Calculated properties

With G0W0+BSE, we obtain for MgAl$_2$TiO$_6$ (R3, #146) an E$_b$ (lowest direct exciton) of 1.280 eV, a lowest bright exciton energy of 5.372 eV and a refractive index at 589 nm including excitonic effects of 1.939.